Computed values

Crystal & Symmetry & System & Method & Remark & Result \\
\hline
Ti2SnO6 & P-31m & - & DFT-HSE06 & - & BTE-calculated κ$_{latt}$ in the direction of easiest heat flow at 300 K (DFT-HSE06) 7.89 W/m·K \\
SrV2O5 & Pmmn & temperature: 300 & Boltzmann equation in PET-OMat, on a structure that the potential relaxed and DFT didn't & without scattering by spins & MLIP-based phonon thermal conductivity in the b direction at 300 K from Boltzmann transport theory 4.75 W/m·K; lattice contribution to the c-axis thermal conductivity at 300 K from Boltzmann transport theory with a machine learning potential (MLP) 3.48 W/m·K \\
SmGa3(BO3)4 & R32 & - & DFT-r2SCAN & - & calculated density 5.09 g/cc; energy relative to the most stable decomposition products 7 meV per atom \\
Sn$_{4}$CaTe$_{5}$ & R$\bar{3}$m, rhombohedral & temperature: 900, bands: hse06, carriers: electrons, doping: 19 & r²SCAN's bands fitted to HSE06's (with spin-orbit coupling) & - & electronic band gap used (HSE06 hybrid functional, spin-orbit effects included) 0.35 eV \\
Cu$_{4}$La$_{3}$As$_{4}$O$_{2}$ & I4/mmm, tetragonal & - & DFT-r2SCAN & - & net spin moment 0.00 μ_B/atom \\
PtCs$_{2}$C$_{2}$ & P$\bar{3}$m1, trigonal & (10$\bar{1}$0) surface & DFT-r2SCAN & - & γ$_{surf}$ 0.23 J/m² \\
Ba3W2O9 & R-3c & - & DFT-HSE06 & - & ΔE$_{f}$ -2.70 eV atom⁻¹ \\
Ta$_{2}$AlO$_{6}$ & P4$_{2}$/mnm, tetragonal & - & r²SCANh & - & ΔE$_{f}$ -3.09 eV atom⁻¹ \\
GaS$_{2}$ & P$\bar{1}$, triclinic & - & r²SCAN+D4 & - & incompressibility 24 GPa \\
Ti$_{2}$ZrSb & P4$_{2}$/mmc, tetragonal & (001) surface & DFT-r2SCAN & - & workfunction 3.28 eV \\
ordered Mg$_{0.75}$Hg$_{0.25}$Te & I$\bar{4}$2m, tetragonal & - & r²SCAN+rVV10 & - & mean atomic volume 33.8 Å^3/atom \\
NbLiCs$_{2}$Se$_{4}$ & Fddd, orthorhombic & - & r²SCAN+rVV10 & - & ΔE$_{f}$ -1.34 eV atom⁻¹ \\